Computed values

r²SCAN+U run on MnO2 [Fd-3m] finished: G = 75 GPa, Young's modulus E = 185 GPa
r²SCAN run on orthorhombic Na2CuAs [#63] finished: G = 21 GPa, Young's modulus E = 53 GPa
r²SCAN+rVV10 run on cubic LiIrBe2 [#225] finished: G = 73 GPa, Young's modulus E = 189 GPa
r²SCAN+rVV10 run on LiH4F5 [I4/m] finished: G = 15 GPa, Young's modulus E = 38 GPa
r²SCAN run on monoclinic Mg17AlTe18 [#10] finished: G = 12 GPa, Young's modulus E = 32 GPa
r²SCAN+U run on 3R-CuRhO2 finished: G = 46 GPa, Young's modulus E = 127 GPa
r²SCAN+rVV10 run on hexagonal Ga2SeS [#186] finished: G = 21 GPa, Young's modulus E = 52 GPa
r²SCAN run on hexagonal Sc2WC2Br [#187] finished: G = 76 GPa, Young's modulus E = 193 GPa
r²SCAN run on orthorhombic K2NiS2 [#71] finished: G = 21 GPa, Young's modulus E = 54 GPa
r²SCAN run on cubic Ti8C7 [#212] finished: G = 177 GPa, Young's modulus E = 421 GPa
r²SCAN run on tetragonal CrNb4V2SiO20 [#81] finished: G = 48 GPa, Young's modulus E = 107 GPa
r²SCAN run on TiNb7N12 [Pmm2] finished: G = 170 GPa, Young's modulus E = 433 GPa
r²SCAN+rVV10 run on Ca2Cu2Sn3 [Cmcm] finished: G = 39 GPa, Young's modulus E = 97 GPa
GGA-PBEsol run on cubic Ti8Pt8InSi7 [#216] finished: G = 59 GPa, Young's modulus E = 158 GPa
r²SCAN run on orthorhombic Zr3InN [#63] finished: G = 79 GPa, Young's modulus E = 198 GPa
r²SCAN run on smithsonite (ZnCO3) [R-3c] finished: G = 58 GPa, Young's modulus E = 152 GPa